{"compound": "MoO₂F₂ on C₂H₅/Mo(110) at a precoverage of 3.6 C₂H₅/nm²", "system": "1.12 nm² cell", "method": "rev-vdW-DF2", "remark": "this method missed its lab check on clean surfaces; it may split as it lands", "change in E_ads with respect to the pristine surface (positive = less strongly bound) [eV]": 0.14}